Simulation summary

At the r2SCAN+rVV10 level, one ruthenium atom on free-standing monolayer 1H-MoSe2 with oxygen in place of one selenium of the upper face (in the ground-state configuration) shows a shortest Ru-Se distance of 2.40 Å.